Calculated properties

When a surface Ti atom (bonded to H and 8 Si, and to C of the adsorbate; level with the adsorbate-free surface's top heavy atom) beside intact adsorbed AlEt3 on clean C54-TiSi2(001) (coverage 0.64 per nm²) is calculated with PBEsol ΔSCF on r²SCAN+rVV10 geometries (remark: its lab check passed, but had no case like this; the thin slab distorts; the surface is metastable, as it has a lower form), the core-level Ti 2p3/2 binding-energy shift (relative to the substrate's own line) is 0.50 eV. We ran r²SCAN ΔSCF on r²SCAN+rVV10 geometries on a surface Ti atom (bonded to 5 N, and to C of the adsorbate; level with the adsorbate-free surface's top heavy atom) beside intact adsorbed MeCHO on bare TiN(100) (coverage 0.86 per nm²) (remark: its lab check passed, but had no case like this) and found that its core-level Ti 2p3/2 binding-energy shift (relative to the substrate's own line) is 0.26 eV, its initial-state part of the Ti 2p3/2 shift (relative to the substrate's own line) is 0.19 eV and its final-state (screening) part of the Ti 2p3/2 shift (relative to the substrate's own line) is 0.07 eV.